Calculated properties

ordered K$_{0.5}$Li$_{0.5}$ in Pm-3m; WC; near-Fermi-level density of states (DOS, window half-width ≈ 0.4 eV): 0.647 states/eV per atom
MnCoSb4 in P2/m; PBEsol (remark: without LO-TO splitting); highest-frequency Γ mode without LO–TO splitting: 279 cm-1
fluorite-type Al$_2$Cu; PBEsol; a-axis length: 5.721 Å
Mo2SSe3 in P3m1, Bi substituting for Mo (next to 6 Se), 1 in 8; LDA (remark: doubtful); M$_{tot}$ per cell: 0.000 Bohr magnetons; max. atomic spin moment m$_s$: 0.000 Bohr magnetons
PdPt$_3$SiGe$_3$ in I4mm; PBE; formation enthalpy: -0.43 eV/atom
LiAu$_3$, (111) film, around 9 angstroms thick, outermost gold swapped out for palladium; PBEsol; mean distance to the closest neighbouring atom: 2.710 Å; thickness t measured between outermost atomic centres: 6.929 Å; shortest interatomic distance between a substituted site and the remainder of the film: 2.670 Å
(010)-oriented ordered Hf$_{0.5}$Ti$_{0.5}$Si surface in Pmc2$_1$, thickness t = 10.3 Å; PBE; surface formation energy: 2.34 J/m^2
alpha-ThSi2-type lanthanum disilicide in I4$_1$/amd, substitutional strontium impurity at the lanthanum site, 1 in every 10 substituted; r2SCAN; a-axis length: 4.390 Å; lattice constant c: 13.66 Å; ⟨d⟩ from the doped site to its 12 NNs: 3.271 Å; change in cell volume per atom: 0.427 %